First-principles data

shorted capacitor of (0001)-oriented wurtzite-type GaN with (001)-oriented, IrO2-terminated SrIrO3 electrodes, 8 cation planes thick, cubic perovskite SrIrO3 strained to fit the film, single domain, planes counted from the interface that the polarization points away from by r²SCAN+rVV10 (remark: not checked against measurements; an electrode reconstructed; an interface reacted) -> Fermi-level density of states of cation layer 7 0.0072 per eV per cation, Fermi-level density of states of cation layer 8 0.030 per eV per cation